Calculated properties

hybrid DFT (HSE06) predicts that rhombohedral NaZrAsSe [R3m, rhombohedral] has a net moment of 0.0 μB/atom.

DFT (r2SCAN) gives tetragonal Y2O2Te [I4/mmm, tetragonal] a net moment of 0.0 μB/atom.

DFT (r2SCAN) gives ScCoAl4Si [P4/mmm] a net moment of 0.0 μB/atom.

HSE06+D3 predicts that 2H-CdI2 has a net moment of 0.0 μB/atom.